First-principles data

[HSE06] ZrWIr6 in P-6m2, hexagonal: density of states within about 0.2 eV of the Fermi level = 0.290 states/eV per atom
[PBEsol] GaAl2PN2 in P3m1: bulk modulus = 130 GPa
[r2SCAN] MgLa2Y in P4mm, tetragonal, biaxial ε∥ = +0.8%, (001) plane (remark: without LO-TO splitting): highest zone-center phonon = 208 cm⁻¹
[PET-OMat-S (machine-learned potential)] Na2Mg2SbAs in P4/nmm, 2 + 2 superlattice: bulk modulus = 29 GPa
[r2SCAN] Pd2CuSn4 in R-3m, rhombohedral, biaxial ε∥ = +1.6%, (10-10) plane: density of states within about 0.2 eV of the Fermi level = 0.360 states/eV per atom, energy relative to the unstrained cell = 3.645 meV/atom, mean in-plane stress, positive in tension = 1.774 GPa
[LDA] YHBrI in R3m, rhombohedral: lowest optical phonon at the zone centre (negative if imaginary) = 93.38 cm⁻¹
[PET-OMat-S (machine-learned potential)] MnCoNiCd in F-43m, cubic: formation energy = 0.13 eV per atom
[MACE-MPA-0 (machine-learned potential)] Ni3PdTl8 in Pm-3m, cubic (remark: without LO-TO splitting): highest zone-center phonon = 116 cm⁻¹